According to r²SCAN+rVV10, the etch reaction MgF2(s) + 2 HI(g) → MgI2(g) + 2 HF(g) of MgF2(s) in P42/mnm has an overall reaction energy per atom removed of 3.81 eV. At the HSE06-D3(BJ)//r²SCAN+rVV10 level, the reaction La* + 3 Cl* + 2 C2H6(g) → La vacancy + LaCl(C2H5)2(g) + 2 HCl(g) at a top La atom (originally bonded to 8 Cl) on LaCl3 surface with (10-10) orientation (1.96 nm² cell) (remark: r2SCAN+rVV10 missed its lab check on which materials etch) shows an overall reaction energy per atom removed of 10.37 eV. According to RPBE//r²SCAN+rVV10, the reaction Hf* + 4 F* + 2 C2H6(g) → Hf vacancy + HfF2(C2H5)2(g) + 2 HF(g) at a top Hf atom (originally bonded to 6 F) on HfF4 surface with (-111) orientation (1.78 nm² cell) (remark: r2SCAN+rVV10 missed its lab check on which materials etch) has an overall reaction energy per atom removed of 5.99 eV. According to r²SCAN+rVV10, the reaction Ag* + Cl* + HI(g) → Ag vacancy + AgI(g) + HCl(g) at a top Ag atom (originally bonded to 4 Cl) on AgCl surface with (100) orientation (1.81 nm² cell) (remark: this method missed its lab check on which materials etch; the whole slab distorted, so it may not be the real surface) has an overall reaction energy per atom removed of 2.45 eV. At the RPBE//r²SCAN+rVV10 level, the reaction Al* + 3 F* + 3 NH3(g) → Al(NH2)3(g) + 3 HF(g) at the added Al atom (originally bonded to 5 F) on α-AlF3(01-12) with one extra AlF3 formula unit (1.92 nm² cell) (remark: r2SCAN+rVV10 missed its lab check on which materials etch) shows an overall reaction energy per atom removed of 4.83 eV. According to HSE06-D3(BJ)//r²SCAN+rVV10, the reaction Hf* + 4 F* + 4 SiCl4(g) → Hf vacancy + HfCl4(g) + 4 SiFCl3(g) at a top Hf atom (originally bonded to 6 F; already out on the surface, 6.3 Å from its lattice site) on fluorinated (-111)-oriented slab of monoclinic HfO2 with 18.3 × 10¹⁴ fluorine atoms per cm² (in a rebuilt form of the surface, 1.31 nm² cell) (remark: r2SCAN+rVV10 missed its lab check on which materials etch; the surface has many rebuilt forms, and lower ones may exist; the surface is metastable, as it has a lower form) has an overall reaction energy per atom removed of 1.22 eV. According to ωB97M-V//r²SCAN+rVV10, the etch reaction ZrF4(s) + 4 Htfac(g) → Zr(tfac)4(g) + 4 HF(g) (tfac = trifluoroacetylacetonate) of ZrF4(s) in C2/c (remark: only r2SCAN+rVV10 has a lab check's verdict) has an overall reaction energy per atom removed of 2.00 eV. At the rev-vdW-DF2//r²SCAN+rVV10 level, the reaction Sn* + 4 F* + CO(g) → Sn vacancy + SnF4(CO)(g) at a top Sn atom (originally bonded to 6 F) on SnF4 surface with (001) orientation (1.65 nm² cell) (remark: not checked against measurements) shows an overall reaction energy per atom removed of 3.02 eV. At the ωB97M-V//r²SCAN+rVV10 level, the reaction Sc* + 3 F* + DME(g) → Sc vacancy + ScF3(DME)(g) (DME = 1,2-dimethoxyethane) at a top Sc atom (originally bonded to 5 F) on ScF3(100) slab at its fivefold-coordinated site (1.62 nm² cell) (remark: not checked against measurements; includes a rearrangement of the surface; the vacancy's form may be peculiar to r2SCAN+rVV10) shows an overall reaction energy per atom removed of 3.47 eV. According to ωB97M-V//r²SCAN+rVV10, the etch reaction CdF2(s) + CO(g) → CdF2(CO)(g) of bulk CdF2 in Fm-3m (remark: only r2SCAN+rVV10 has a lab check's verdict) has an overall reaction energy per atom removed of 3.00 eV. At the RPBE//r²SCAN+rVV10 level, the reaction Sr* + 2 F* + 2 HBr(g) → Sr vacancy + SrBr2(g) + 2 HF(g) at a top Sr atom (originally bonded to 7 F) on SrF2 surface with (111) orientation (1.29 nm² cell) (remark: r2SCAN+rVV10 missed its lab check on which materials etch) shows an overall reaction energy per atom removed of 4.41 eV. At the HSE06-D3(BJ)//r²SCAN+rVV10 level, the etch reaction TiO2(s) + 4 CH3COOH(g) → Ti(CH3COO)4(g) + 2 H2O(g) of bulk TiO2 in I41/amd (remark: only r2SCAN+rVV10 has a lab check's verdict; the last uptake includes an O atom's return to its site) shows an overall reaction energy per atom removed of 0.92 eV. At the RPBE//r²SCAN+rVV10 level, the etch reaction YF3(s) + 2 CH3OH(g) → YF(OCH3)2(g) + 2 HF(g) of YF3(s) in Pnma (remark: only r2SCAN+rVV10 has a lab check's verdict) shows an overall reaction energy per atom removed of 3.83 eV. At the r²SCAN+rVV10 level, the reaction Al* + 3 F* + CF3COOH(g) → Al vacancy + AlF2(CF3COO)(g) + HF(g) at a top Al atom (originally bonded to 3 F and 3 O) on surface-fluorinated α-Al2O3(0001), 10.2 F nm⁻² (in a rebuilt form of the surface, 1.37 nm² cell) (remark: this method missed its lab check on which materials etch; the surface has many rebuilt forms, and lower ones may exist) shows an overall reaction energy per atom removed of 4.56 eV. According to HSE06-D3(BJ)//r²SCAN+rVV10, the reaction Sn* + 4 F* + SiBr4(g) → Sn vacancy + SnF3Br(g) + SiFBr3(g) at a top Sn atom (originally bonded to 5 O and 1 F) on fluorinated rutile SnO2(110) slab with 9.3 surface F per nm² (1.29 nm² cell) (remark: r2SCAN+rVV10 missed its lab check on which materials etch; sensitive to the slab's thickness) has an overall reaction energy per atom removed of 4.62 eV. At the RPBE//r²SCAN+rVV10 level, the etch reaction ZnF2(s) + 2 THF(g) → ZnF2(THF)2(g) of ZnF2(s) in P42/mnm (remark: only r2SCAN+rVV10 has a lab check's verdict) shows an overall reaction energy per atom removed of 0.61 eV. At the RPBE//r²SCAN+rVV10 level, the reaction Co* + 2 Cl* + 2 HNMe2(g) → Co(NMe2)2(g) + 2 HCl(g) at the added Co atom (originally bonded to 4 Cl) on (10-14) CoCl2 with one additional CoCl2 unit (1.49 nm² cell) (remark: r2SCAN+rVV10 missed its lab check on which materials etch; its electronic state is in doubt) shows an overall reaction energy per atom removed of 2.26 eV. At the rev-vdW-DF2//r²SCAN+rVV10 level, the reaction Y* + 3 F* + HI(g) → Y vacancy + YF2I(g) + HF(g) at a top Y atom (originally bonded to 3 O and 3 F) on fluorinated (111)-oriented slab of bixbyite Y2O3 with 3.1 × 10¹⁴ fluorine atoms per cm² (1.94 nm² cell) (remark: r2SCAN+rVV10 missed its lab check on which materials etch) shows an overall reaction energy per atom removed of 7.99 eV.